Simulation summary

crystal	space group	system	method	calculated lowest direct band-gap energy E_dir [eV]
Ra2LaSbO6	R-3	-	DFT-HSE06	5.605
HgZnSSe	P3m1, #156	+3% biaxial strain in the (0001) plane, other dimensions held	DFT-r2SCAN	0.237
AgNCO	R-3	at 4 GPa	DD-r²SCANH+SOC	5.404
aluminium monoxycarbide	I-42d, #122	-	DFT-r2SCAN	2.740